Calculated properties

compound; space group; case; functional; remark; workfunction [eV]
HfScMg; -; (100) surface slab, ~8 Å thick, outermost Mg replaced by In; r2SCAN; -; 3.35
AlNiPt2Co2; C2/m, No. 12; (010) face, 3.7 Å thick; HSE06; doubtful: the cells may be in different spin or electronic states, so their differences needn't come from the stated change; 4.68
Ni3Si4; R-3m, No. 166; (11-20) face, 3.6 Å thick; PBEsol; -; 4.84
RhLa2As2; P63/mmc, No. 194; (11-20) face, 8.5 Å thick; HSE06; -; 3.66
Ni3Pt5Fe2; P4/mmm, No. 123; (110) face, 7.6 Å thick; HSE06; -; 4.61
Sn3PtRu2Mg3; P-62m, No. 189; (10-10) face, 12.9 Å thick; r2SCAN+SOC; -; 4.10
SnZrS4; -; bismuth on the tin site in a sheet, 1 in every 6 substituted; PBEsol; -; 6.55
Sr2Cu; -; (110) film, about 8 Å thick, with Pd for the outermost Cu; PBEsol; -; 2.65
ZrIr2Si; Cmcm; (001) surface, 13.8 Å film; r2SCAN; -; 4.44
Zr3TiN4; I4/mmm; (100) surface, 11.2 Å film; r2SCAN; -; 2.23
VHfO4; P21/c, No. 14; (001) face, 14.6 Å thick; PBEsol; -; 5.08
Co4LaCaGe4; P4/mmm, No. 123; (101) face, 3.7 Å thick; r2SCAN+rVV10; -; 4.69
NbRh; Pmma; (110) surface, 7.8 Å film; HSEsol; -; 4.04
Sc2PTe2; -; nanosheet; LDA; -; 5.71
Au4PtSc5; P4/mmm, No. 123; (110) face, 9.4 Å thick; PBEsol; -; 3.68
Ru4VHf5; P4/mmm, No. 123; (101) face, 12.6 Å thick; N12; "not the ground state; doubtful"; 3.45